First-principles data

orthorhombic lithium orthothioborate (Li3BS3) (space group Pnma, No. 62), neutral S-site vacancy (V(S)) (site 1 of 2), 28-atom cell, from the pure elements / PBEsol+D3(BJ) (remark: doubtful: it includes the strain energy of another functional's geometry) / formation energy E_f 4.30 eV
trigonal Ti3CN2 (space group P-3m1, No. 164), neutral Ti-site vacancy (V(Ti)) (next to 6 N), 24-atom cell, from the pure elements / r2SCAN meta-GGA / formation energy E_f 3.99 eV
orthorhombic Nb3Ti5Si8 (space group Cmmm, No. 65), neutral Nb-site vacancy (V(Nb)) (next to 2 Nb, 8 Si and 2 Ti), 32-atom cell, from the pure elements / DFT (PBE) / formation energy E_f 1.75 eV
α-gallium nitride, neutral N self-interstitial (N(i)), 36-atom cell, Ga-rich / DFT (PBEsol) / formation energy E_f 5.82 eV
orthorhombic TaNbP2 (space group Imm2, No. 44), neutral Ta-site vacancy (V(Ta)), 36-atom cell, from the pure elements / MS2 (remark: doubtful: it includes the strain energy of another functional's geometry) / formation energy E_f 4.49 eV
hexagonal TaNb2CN2 (space group P-6m2, No. 187), neutral C-site vacancy (V(C)), under +1.5% of biaxial strain in the (0001) plane (on the ordered crystal's own axes), 24-atom cell, from the pure elements / DFT (PBEsol) / formation energy E_f 2.13 eV
W3MoSSe7 (space group P3m1), neutral W vacancy (site 3 of 3), 36-atom cell, from the pure elements / PET-MAD-S 1.6+D3(BJ) (machine-learned potential) / formation energy E_f 4.53 eV
monoclinic HfZrTi4N6 (space group C2/m, No. 12), neutral Hf-on-Ti antisite (Hf(Ti)) (site 1 of 2), 24-atom cell, from the pure elements / DFT (PBEsol) / formation energy E_f 0.17 eV
orthorhombic PdNiSi2 (space group Pmn2_1, No. 31), neutral Si-site vacancy (V(Si)) (site 1 of 2), 32-atom cell, from the pure elements / r2SCAN meta-GGA / formation energy E_f 1.12 eV
cubic Mo6GaAl (space group Pm-3, No. 200), neutral Al-site vacancy (V(Al)), 32-atom cell, from the pure elements / DFT (PBEsol) / formation energy E_f 3.80 eV
trigonal InGa2P3 (space group P3m1, No. 156), neutral Ga self-interstitial (Ga(i)), 24-atom cell, from the pure elements / MACE-MPA-0 (machine-learned potential) / formation energy E_f 2.42 eV
orthorhombic RbAuSe (space group Cmcm, No. 63), neutral Rb-on-Au antisite (Rb(Au)), under +1.5% of biaxial strain in the (001) plane, 24-atom cell, from the pure elements / vdW-DF-cx (remark: doubtful: it includes the strain energy of another functional's geometry) / formation energy E_f -0.39 eV
tetragonal WMoGeSi3 (space group P4mm, No. 99), neutral Mo-site vacancy (V(Mo)), 24-atom cell, from the pure elements / DFT (PBE) / formation energy E_f 3.27 eV
trigonal WMoS3Te (space group P3m1, No. 156), neutral S-site vacancy (V(S)) (site 6 of 6), 48-atom cell, from the pure elements / DFT (PBE) (remark: doubtful: it includes the strain energy of another functional's geometry) / formation energy E_f 2.93 eV
trigonal InAl5P6 (space group P3m1, No. 156), neutral P-site vacancy (V(P)) (site 5 of 6), 48-atom cell, from the pure elements / DFT (PBEsol) / formation energy E_f 3.94 eV
orthorhombic Fe3CoNi8 (space group Cmmm, No. 65), neutral Ni-site vacancy (V(Ni)) (site 1 of 3), 24-atom cell, from the pure elements / DFT (PBE) / formation energy E_f 1.78 eV
TiSiC2 (space group R3m), neutral C-on-Si antisite, 28-atom cell, from the pure elements / MACE-MPA-0 (machine-learned potential) / formation energy E_f 3.63 eV
beta-Li3N (space group P63/mmc), neutral H interstitial, 24-atom cell, Li-rich / DFT (PBE) (remark: doubtful: it includes the strain energy of another functional's geometry) / formation energy E_f 1.30 eV
trigonal Hf2TaNbN4 (space group P3m1, No. 156), neutral Ta-on-Nb antisite (Ta(Nb)), 32-atom cell, from the pure elements / DFT (PBEsol) / formation energy E_f 0.13 eV
rhombohedral ZrSiC2 (space group R3m, No. 160), neutral Si self-interstitial (Si(i)), 64-atom cell, from the pure elements / r2SCAN+D3(BJ) / formation energy E_f 1.45 eV
tetragonal TiTaAl6 (space group P4/mmm, No. 123), neutral Ti-site vacancy (V(Ti)), 32-atom cell, from the pure elements / PET-OMat-S (machine-learned potential) / formation energy E_f 2.52 eV
trigonal In2GaS4 (space group P3m1, No. 156), neutral In-site vacancy (V(In)) (4-fold site), 28-atom cell, from the pure elements / r2SCAN+D3(BJ) / formation energy E_f -1.23 eV
cubic Zr3SiO8 (space group P-43m, No. 215), neutral O-site vacancy (V(O)) (4-fold site), 48-atom cell, from the pure elements / r2SCAN+rVV10 (remark: doubtful: it includes the strain energy of another functional's geometry) / formation energy E_f 6.59 eV
tetragonal TaSiAs (space group P4/nmm, No. 129), neutral As-on-Si antisite (As(Si)), 24-atom cell, from the pure elements / DFT (PBE) (remark: doubtful: it includes the strain energy of another functional's geometry) / formation energy E_f 1.03 eV